DFT results

## Ti$_2$Te$_3$ [R$\bar{3}$], neutral titanium vacancy (6-fold site), Te-rich environment, 30 atoms per supercell
DFT-r2SCAN results
E$_f$: -0.51 eV

## y-YPS, iron incorporated on the silicon sublattice (site 1 of 2), 1 of 8 replaced
r2SCAN+rVV10 results
remark: doubtful
calculated largest gap near E$_F$: 2.065 eV

## (001)-oriented PdRb$_2$N$_2$O$_4$Cl$_2$ surface [Cmce], 11.6 Å thick film
PET-OMat-S (machine-learned potential) results
surface energy σ: 0.04 J/m2

## sodium ferrite [Pc], tin incorporated on the iron sublattice, 1 of 8 replaced
DD-RSH-CAM results
calculated largest gap near E$_F$: 3.497 eV
calculated highest occupied to lowest unoccupied eigenvalue gap: 0.813 eV
total spin moment m$_s$ of the cell: 4 Bohr magnetons
maximum spin magnetic moment on a single atom: 4.186 Bohr magnetons

## (110)-oriented Ti$_4$HfN$_5$ surface [I4/mmm], 8.6 Å thick film
DFT-r2SCAN results
electronic DOS in a window of about ±0.2 eV centered on the Fermi energy: 0.461 states/eV per atom

## Al$_5$PAsSb$_3$ [R3m]
DFT-r2SCAN results
a-axis length: 4.197 Å
cell parameter along the c axis: 51.56 Å

## (10$\bar{1}$1)-oriented LaC$_8$ surface [P6/mmm], 6.3 Å thick film
r2SCAN+D3(BJ) results
surface energy σ: 1.52 J/m2

## (001)-oriented Rh$_4$Ru surface [I4/m], 3.8 Å thick film
rVV10 results
electronic DOS in a window of about ±0.2 eV centered on the Fermi energy: 2.126 states/eV per atom

## (11$\bar{2}$0)-oriented Al$_2$B$_2$P$_3$Sb surface [R3m], 5.5 Å thick film
DFT-r2SCAN results
average nearest-neighbour interatomic distance: 2.111 Å
slab thickness between the outermost nuclei: 4.348 Å
shortest interatomic distance: 1.886 Å

## γ-Ta$_2$Ba$_4$O$_9$ [P6$_3$/m], sulfur incorporated on the oxygen sublattice (5-fold site), 1 of 18 replaced
DFT-HSE06 results
remark: doubtful
substitution energy E$_{sub}$: 2.80 eV

## Ru$_2$ZrGe$_2$ [I4/mmm]
DFT-HSE06 results
C$_{33}$: 307.9 GPa
C$_{44}$: 56.42 GPa
Poisson's ratio (Voigt–Reuss–Hill average): 0.333
isotropic aggregate V$_P$: 5.665 km/s
v$_t$ (polycrystal): 2.838 km/s
elastic Debye temperature θ$_D$: 372.8 K

## TaPd [P4/nmm], (110) surface, 7.0 Å film
DFT-HSE06 results
calculated electronic band gap: 0.00 eV

## (110)-oriented Ca$_3$Sr$_2$Ba surface [P4/mmm], 9.7 Å thick film
DFT-PBEsol results
remark: doubtful: the cells may differ in a second way, such as a distortion that only some of them made, so their differences needn't come from the stated change
surface energy σ: 0.44 J/m2

## titanium monosulphide [P6$_3$/mmc], zirconium incorporated on the titanium sublattice, 1 of 18 replaced
DFT-r2SCAN results
substitution energy E$_{sub}$: -0.04 eV

## TaVW4Mo2 [P-4m2]
DFT-HSE06 results
electronic DOS in a window of about ±0.4 eV centered on the Fermi energy: 0.361 states/eV per atom

## InSnBi [F-43m], Mg substituting for In, 1 in 8
DFT-r2SCAN results
substitution energy E$_{sub}$: -0.02 eV

## Mg6VFeO8 [P4/mmm]
DFT (LDA) results
electronic DOS in a window of about ±0.4 eV centered on the Fermi energy: 0.300 states/eV per atom
spin polarization near E$_F$: -14.39 %
maximum spin magnetic moment on a single atom: 3.329 Bohr magnetons

## Cr$_3$Nb$_2$Si [R$\bar{3}$m]
DFT-PBEsol results
electronic DOS in a window of about ±0.4 eV centered on the Fermi energy: 0.668 states/eV per atom

## (100)-oriented Cu$_5$Co$_2$ surface [C2/m], 4.1 Å thick film
PET-OMat-S (machine-learned potential) results
surface energy σ: 1.80 J/m2

## (100)-oriented Si$_2$GeSn surface [Ama2], H-terminated 8.0 Å slab
HLE17 results
EA: 4.48 eV

## (11$\bar{2}$0)-oriented AlIn$_3$As$_4$ surface [P3m1], 8.4 Å thick film
DFT-HSE06 results
average nearest-neighbour interatomic distance: 2.548 Å
slab thickness between the outermost nuclei: 7.014 Å
shortest interatomic distance: 2.412 Å

## ZnNi$_2$Mn [Fm$\bar{3}$m], cobalt incorporated on the nickel sublattice, 1 of 16 replaced
DFT-PBEsol results
electronic DOS in a window of about ±0.4 eV centered on the Fermi energy: 0.595 states/eV per atom
spin polarization near E$_F$: -16.05 %
total spin moment m$_s$ of the cell: 34.63 Bohr magnetons
maximum spin magnetic moment on a single atom: 3.263 Bohr magnetons

## (001)-oriented CrNaF$_6$ surface [Fm$\bar{3}$m], 12.2 Å thick film
DFT (LDA) results
remark: doubtful
work function: 7.57 eV

## (010)-oriented SnAg$_5$Se$_6$ surface [C2/m], 11.6 Å thick film
r2SCAN+SOC results
electronic DOS in a window of about ±0.2 eV centered on the Fermi energy: 0.488 states/eV per atom

## PdLuAs [P31m]
PBE0-1/3+SOC results
remark: doubtful
calculated largest gap near E$_F$: 1.135 eV
calculated highest occupied to lowest unoccupied eigenvalue gap: 1.135 eV

## (010)-oriented zirconium monogermanide surface [Cmcm], 10.1 Å thick film
GAM results
work function: 3.26 eV

## (101)-oriented NaPoSe$_2$ surface [I4$_1$/amd], 5.3 Å thick film
DFT-r2SCAN results
electronic DOS in a window of about ±0.2 eV centered on the Fermi energy: 0.380 states/eV per atom

## AlGaBaSe$_4$ [P4/nbm]
DFT-r2SCAN results
remark: doubtful
hole effective mass (harmonic mean over directions): 0.656 m0

## Al$_2$GaIn$_4$N$_7$ [Cm], neutral gallium-on-indium antisite defect (site 3 of 4), 28-atom supercell
DD-RSH-CAM results
calculated largest gap near E$_F$: 2.022 eV
calculated highest occupied to lowest unoccupied eigenvalue gap: 2.022 eV

## (10$\bar{1}$0)-oriented RhRu$_5$ surface [R32], 5.4 Å thick film
DFT-r2SCAN results
work function: 4.54 eV

## HgMgSe$_2$ [Pmn2$_1$], antimony incorporated on the selenium sublattice (next to 1 Hg and 3 Mg), 1 of 16 replaced
DFT-r2SCAN results
a-axis length: 4.333 Å
length of lattice vector b: 8.540 Å
cell parameter along the c axis: 6.107 Å
average distance from the dopant site to its 4 nearest neighbors: 2.758 Å
change in cell volume per atom: 1.504 %

## (11$\bar{2}$0)-oriented Hg$_2$Ca surface [P6/mmm], 9.8 Å thick film
BLYP results
work function: 2.23 eV